GGA-PBEsol run on Cd5STe4 (I4/m, no. 87) finished: cell volume per atom = 25.4 Å3/atom
GGA-PBEsol run on LiCaAs (P4/nmm, no. 129) finished: cell volume per atom = 20.2 Å3/atom